Within PBEsol on r2SCAN+rVV10 geometries, an unsupported slab model of β-Ga2O3(-201) built from 6 cation layers of the C2/m crystal (2×1 slab supercell, top and bottom each binding 4 HF per 45 Å² cell, (hkl) in the 12.2 × 3.0 × 5.8 Å setting) (remark: not checked against measurements) is found to have a surface energy (mean of both faces, relative to the crystal and free HF at 0 K) of -0.86 J/m2, an energy relative to the bulk β (C2/m) phase and free HF at 0 K of -199.7 meV per cation and a reaction energy per HF taken up by the bare film (negative if exothermic) of -1.239 eV.
Within harmonic transition-state theory on r2SCAN+rVV10//rev-vdW-DF2, H2* dissociation to 2 H* on the Ru(10-15) surface covered with 2.4 EtCp per nm² (1.69 nm² surface supercell) (remark: the same calculation in rev-vdW-DF2 missed its lab check on clean surfaces' barriers) is found to have a 300 °C reverse rate constant per site at unit coverages, log10(k/s⁻¹) of 5.8 and a log10 of the reactive sticking coefficient at 300 °C, neglecting site blocking by the layer of 0.0.
Within HSE06 on r2SCAN geometries, an O atom (bonded to 2 Ga and 1 Zn; 3.36 Å from the defect) at interstitial H (charge -1; as a hydroxyl; nearest metals Zn at 2.4 Å, Ga at 2.5 Å, Ga at 2.5 Å, In at 2.7 Å and Zn at 3.2 Å) in amorphous InGaZnO4 (remark: such values missed their lab check; a learned potential made the glass; metals trap two of the electrons, and in HSE06 such forms are almost never as stable as charge +1; includes a lasting rearrangement of the glass) is found to have a ¹⁷O quadrupole coupling C_Q (eQV_zz/h) of 5.87 MHz.
Within RPBE on rescaled rev-vdW-DF2 geometries, F in-diffusion at Si-terminated tetragonal MoSi2(112) (1.2 F atoms/nm², from the lowest-energy site within 2.15 Å below the surface to the lowest-energy site at a depth of 2.15–4.3 Å) (remark: not checked against measurements; a host atom moved far off its site) is found to have a zero-point-exclusive overall barrier height of 2.85 eV.